α-cristobalite SiO2(101) surface with 4.9 single silanol groups per nm², band of the O-H stretch of hydrogen-bonded OH bonded to Hf and Si (one mode per cell) at the reacting site after the step O-Hf(C5H5)(OH)2* + H2O → O-Hf(OH)3* + CpH (earlier: HfCp(NMe2)3 binds at O-H and loses NMe2 as HNMe2, then H2O replaces the grafted group's NMe2 with OH, releasing HNMe2 (twice)), 1.6 nm² surface cell
functional: r2SCAN+rVV10
remark: the product may have lower forms
average length of the bonds undergoing the stretching vibration: 0.982 Å
interatomic force constant along the bond axis, from the Cartesian Hessian: 40.4 eV/Å²
hydrogen-bonding distance r(H···O): 1.82 Å